Calculated properties

Calculations on monoclinic ZnPd2Ba2 [C2/c, No. 15] with DFT (r2SCAN) yield a K_0 of 43 GPa. Calculations on orthorhombic Ni2EuP4 [Fddd, No. 70] with DFT (r2SCAN) yield a mean Eu Bader volume of 18.9 Å^3, a mean Ni Bader volume of 12.8 Å^3 and a mean P Bader volume of 17.4 Å^3.